Simulation summary

The (010) surface of Pb$_{4}$Se$_{5}$Sr (Immm, orthorhombic) (6.1 Å thick film) was studied in PBEsol, where its valence band maximum below the vacuum level equals 4.3 eV.

Within HSEsol+SOC, BaBrHO (Pnma, orthorhombic) is found to have a calculated bandgap energy of 5.5 eV.

A V$_{Ra}^{0}$ center in HfO$_{3}$Ra (Pm$\bar{3}$m, cubic) (calculated in a cell of 35 atoms) was studied in rMS-RPBEl, where its net spin magnetization integrated over the cell equals 2 μB and its max. atomic spin moment m$_{s}$ equals 0.105 μB.

Al$_{5}$CoCu$_{3}$ (C2, monoclinic) was studied in HSE06 (remark: doubtful: the cells may be in different spin or electronic states, so their differences needn't come from the stated change), where its density of states within about 0.4 eV of the Fermi energy equals 0.291 states/eV per atom, its electron spin polarization in an energy window around E$_{F}$ equals -4.85 % and its max. atomic spin moment m$_{s}$ equals 2.002 μB.

Within PET-OMat-S (machine-learned potential), the (001) surface of CuNi (I4$_{1}$/amd, tetragonal) (5.2 Å thick film) is found to have a surface formation energy of 2.1 J/m2.

Within r²SCAN, AsCoP (P2$_{1}$/c, monoclinic) is found to have a formation enthalpy of -0.4 eV atom⁻¹.

A Rh$_{Pd}$ center in F$_{8}$LaPd$_{2}$ (C2/m, monoclinic) (on 1 of 6 sublattice sites) was studied in PBEsol, where its net spin magnetization integrated over the cell equals 0.018 μB and its max. atomic spin moment m$_{s}$ equals 0.358 μB.

Within r²SCAN, Ga$_{2}$SrZn (Cmcm, orthorhombic) is found to have an average volume per atom of 21 Å^3/atom.

Within PET-OMat-S (machine-learned potential), the (101) surface of Pd5Cu4 (I4/mmm) (6.7 Å film) is found to have a surface formation energy of 1.5 J/m2.

Within HSE06, the (100) surface of MoPd$_{2}$ (Cmcm, orthorhombic) (8.2 Å thick film) is found to have a density of states within about 0.2 eV of the Fermi energy of 0.707 states/eV per atom.

The (11-20) surface of Hf3NbAl2 (P-3m1) (9.5 Å film) was studied in PBEsol, where its density of states within about 0.2 eV of the Fermi energy equals 0.838 states/eV per atom.

Within HSE06, Te substituting for P in GaAl4P4As (I-4) (1 in 16) (remark: doubtful: it includes the strain energy of another functional's geometry) is found to have a substitution energy E$_{sub}$ of 1.7 eV.

The (110) surface of VPt (P4/mmm) (9.4 Å film) was studied in r2SCAN+SOC, where its calculated bandgap energy equals 0.0 eV.

Within HSE06, the (010) surface of Ni$_{2}$Si$_{2}$Y$_{3}$ (Immm, orthorhombic) (8.1 Å thick film) is found to have a density of states within about 0.2 eV of the Fermi energy of 0.562 states/eV per atom.

Within WC, a slab model of the (001) surface of Al$_{3}$Fe$_{4}$ (~10 Å thick ({100} of the parent cubic lattice)) is found to have a calculated bandgap energy of 0.0 eV.

A neutral Sc-on-Ir antisite (4-fold site) in Sc2Ir5B2Si (P4/mbm) (40-atom cell) was studied in r²SCAN, where its density of states within about 0.4 eV of the Fermi energy equals 0.253 states/eV per atom.

IrPTe (P213) was studied in HSE06, where its calculated minimum vertical band gap equals 2.291 eV.

Within PBEsol, CuHfPt$_{2}$ (I4/mmm, tetragonal) is found to have a softest optical mode frequency at q = 0 (negative if unstable) of 116.4 cm⁻¹.

BiIn$_{2}$LaO$_{6}$ (Pmn2$_{1}$, orthorhombic) was studied in LDA, where its mixing energy relative to LaInO$_{3}$ and BiInO$_{3}$ in the Pnma structure equals 2.717 meV atom⁻¹.

Within PBEsol, AuPd$_{5}$Sr$_{8}$ (I$\bar{4}$, tetragonal) is found to have a formation enthalpy of -0.5 eV atom⁻¹.

A neutral Sc vacancy (next to 2 C, 2 N and 2 O) in Sc4CNO2 (I4/mmm) (40-atom cell, from the pure elements) was studied in HSE06 (remark: doubtful: it includes the strain energy of another functional's geometry), where its E$_{f}$ equals 5.0 eV.

A Sb$_{Pb}$ center (next to 6 Te) in Pb$_{7}$S$_{2}$Te$_{5}$ (P$\bar{1}$, triclinic) (on 1 of 14 sublattice sites) was studied in PET-OMAD-S (machine-learned potential), where its substitution energy E$_{sub}$ equals 0.8 eV.

Within r²SCAN, the (10$\bar{1}$0) surface of Fe$_{3}$Sn (P6$_{3}$/mmc, hexagonal) (13.9 Å thick film) is found to have a density of states within about 0.2 eV of the Fermi energy of 0.545 states/eV per atom, an electron spin polarization in an energy window around E$_{F}$ of -28.97 % and a max. atomic spin moment m$_{s}$ of 2.776 μB.

Within r²SCAN, Al3Ga2NP4 (Imm2) is found to have an average volume per atom of 18 Å^3/atom.